Computed values

Crystal, Symmetry, Method, Result, measured
Na2FeInO4, "P2/m, monoclinic", HSE06, theoretical minimum direct band gap 3.25 eV, -
Na3La2NpTe6, "C2/m, monoclinic", HSE06, theoretical minimum direct band gap 1.81 eV, -
EuGeRuO6, "P312, trigonal", HSE06, theoretical minimum direct band gap 2.54 eV, -
HgCd4S5, "R3m, rhombohedral", HSE06, theoretical minimum direct band gap 1.54 eV; theoretical electronic band gap E_g with SOC included 1.53 eV; theoretical SOC-corrected minimum direct gap 1.53 eV, -
C4H2P2OCl4, "P-421m, tetragonal", r2SCAN+rVV10, theoretical minimum direct band gap 3.54 eV, -
K2NaTcO4, "I-4, tetragonal", HSE06, theoretical minimum direct band gap 2.21 eV; theoretical electronic band gap E_g with SOC included 1.95 eV, -
Hf3SnO8, "P2, monoclinic", GW (G₀W₀@r2SCAN), theoretical minimum direct band gap 6.19 eV; quasiparticle residue at the top of the valence band 0.77; quasiparticle weight at the conduction band minimum 0.83; theoretical electronic band gap E_g with SOC included 6.05 eV; theoretical SOC-corrected minimum direct gap 6.18 eV, -
RbK2TaSe4, I-42m, HSE06, theoretical minimum direct band gap 2.81 eV; theoretical electronic band gap E_g with SOC included 2.75 eV; theoretical SOC-corrected minimum direct gap 2.75 eV, -
ReP2O7, "P-1, triclinic", HSE06, theoretical minimum direct band gap 3.41 eV, -
SrMgGe, "Pnma, orthorhombic", GW (G₀W₀@r2SCAN), theoretical minimum direct band gap 0.55 eV; quasiparticle residue at the top of the valence band 0.75; quasiparticle weight at the conduction band minimum 0.76; theoretical electronic band gap E_g with SOC included 0.50 eV; theoretical SOC-corrected minimum direct gap 0.50 eV, -
berndtite (tin disulfide), "P-3m1, trigonal", GW (G₀W₀@r2SCAN), theoretical minimum direct band gap 2.98 eV; quasiparticle residue at the top of the valence band 0.75; quasiparticle weight at the conduction band minimum 0.79; theoretical electronic band gap E_g with SOC included 2.59 eV; theoretical SOC-corrected minimum direct gap 2.99 eV, "smallest direct gap = 2.88 eV (CdI2 type, single crystal, forbidden direct transitions, optical absorption), band gap = 2.2 eV (2H, indirect)"
RbV(SO4)2, "R-3, rhombohedral", r2SCAN+U, theoretical minimum direct band gap 1.81 eV, -
Sn2OF2, "P42/nmc, tetragonal", HSE06, theoretical minimum direct band gap 3.24 eV; theoretical electronic band gap E_g with SOC included 3.06 eV; theoretical SOC-corrected minimum direct gap 3.23 eV, -
K4GaCl5, "I4/m, tetragonal", HSE06, theoretical minimum direct band gap 4.46 eV; theoretical electronic band gap E_g with SOC included 4.44 eV, -
CaBeNbN3, P21/m, r2SCAN, theoretical minimum direct band gap 1.15 eV, -
SrV2O2F8, "C2/m, monoclinic", HSE06, theoretical minimum direct band gap 5.27 eV; theoretical electronic band gap E_g with SOC included 5.27 eV, -
SrUO2(SeO3)2, "P-1, triclinic", HSE06, theoretical minimum direct band gap 3.79 eV; theoretical electronic band gap E_g with SOC included 3.57 eV; theoretical SOC-corrected minimum direct gap 3.59 eV, -
TlSb4F13, "I-4, tetragonal", HSE06, theoretical minimum direct band gap 6.30 eV; theoretical electronic band gap E_g with SOC included 5.95 eV; theoretical SOC-corrected minimum direct gap 6.22 eV, -
UCm2N4, "Pbam, orthorhombic", HSE06, theoretical minimum direct band gap 2.66 eV; theoretical electronic band gap E_g with SOC included 2.06 eV, -
Al5O3N3, "Pmm2, orthorhombic", GW (G₀W₀@r2SCAN), theoretical minimum direct band gap 6.39 eV; quasiparticle residue at the top of the valence band 0.78; quasiparticle weight at the conduction band minimum 0.85, -
RbMnAtO6, P312, HSE06, theoretical minimum direct band gap 2.62 eV; theoretical electronic band gap E_g with SOC included 2.60 eV, -
MnC12N4H8Se2Cl2, "P-1, triclinic", r2SCAN+rVV10, theoretical minimum direct band gap 1.49 eV, -
Fr2NaScCl6, "Fm-3m, cubic", HSE06, theoretical minimum direct band gap 5.56 eV; theoretical electronic band gap E_g with SOC included 5.53 eV; theoretical SOC-corrected minimum direct gap 5.53 eV, -
Ca2AgScSe4, "P2/m, monoclinic", HSE06, theoretical minimum direct band gap 1.78 eV; theoretical electronic band gap E_g with SOC included 1.29 eV, -